Calculated properties

fluorinated MgO(111), with 13.1 bridging F per nm², band of the antisymmetric Mg-F stretch of F bonded to three Mg (mixed with the motion of the slab's own bonds; 15 modes per cell), cell area 0.9 nm²; DFT (PBEsol); mean length of the bonds involved in the stretch: 1.969 Å
OH/H-terminated Si(100)-(2×1) (one of each per dimer, all OH on the same side of the dimer row), band of the symmetric C-H stretch of CH3 bonded to Si (3 modes per cell) at the reacting site after the step O-H* + SiMe3(NMe2) → O-SiMe3* + HNMe2, cell area 1.2 nm²; DFT (PBEsol) (remark: the product may have lower forms); mean length of the bonds involved in the stretch: 1.104 Å
hydroxylated α-cristobalite SiO₂(101) (single silanols, 4.9 OH/nm²), band of the Mo-N stretch of N bonded to C and Mo (mixed with the rock of CH3 bonded to C; C-N stretch of N bonded to C and Mo; one mode per cell) at the reacting site after the step O-H* + Mo(NtBu)2(NMe2)2 → O-Mo(NtBu)2(NMe2)* + HNMe2, cell area 1.6 nm²; r²SCAN+rVV10 (remark: the product may have lower forms); mean length of the bonds involved in the stretch: 1.775 Å; bond-projected interatomic force constant in Cartesian coordinates: 33.9 eV/Å²; relative contribution of the named vibration to the band: 46 %
β-Si₃N₄(0001) functionalized with NH₂ at 6.0/nm² and NH at 6.0/nm², band of the N-C stretch of CH2 bonded to C and N (mixed with the N-C stretch of CH3 bonded to N; rock of CH3 bonded to C; 2 modes per cell) at the reacting site after the step N-H* + Hf(NEtMe)4 → N-Hf(NEtMe)3* + HNEtMe, cell area 1.5 nm²; DFT (PBEsol) (remark: the product may have lower forms); mean length of the bonds involved in the stretch: 1.450 Å